DFT results

crystal & symmetry & case & method & result \\
\hline
(100)-oriented MgBa$_{2}$S$_{2}$I$_{2}$ surface & I4/mmm & slab thickness = 7.4 Å & HISS & IP 5.06 eV \\
Pd2Bi & Cmc21 & (110) surface, 10.1 Å film & PBEsol & electronic density of states near the Fermi level (within about 0.2 eV) 0.535 states/eV per atom \\
(100)-oriented Mo$_{4}$Nb surface & I4/m & slab thickness = 7.1 Å & r²SCAN+rVV10 & theoretical E$_{g}$ 0.00 eV \\
(001)-oriented indium dibromide surface & Pnna & slab thickness = 10.3 Å & PBEsol & conduction band minimum below the vacuum level 4.04 eV \\
(100)-oriented LaBa$_{3}$O$_{4}$ surface & I4/mmm & slab thickness = 10.7 Å & HSE06 & theoretical E$_{g}$ 0.00 eV \\
(100)-oriented AlGaAu$_{2}$Ca surface & I$\bar{4}$m2 & slab thickness = 8.3 Å & SevenNet-0 (machine-learned potential) & surface energy per unit area 0.63 J m-2 \\
(10$\bar{1}$0)-oriented Sn$_{3}$CdSe$_{4}$ surface & R$\bar{3}$m & slab thickness = 6.0 Å & HISS & theoretical minimum vertical band gap 0.641 eV \\
LaScPt2Ge2 & P-3m1 & (10-10) surface, 3.8 Å film & PET-OMat-S (machine-learned potential) & surface energy per unit area 1.47 J m-2 \\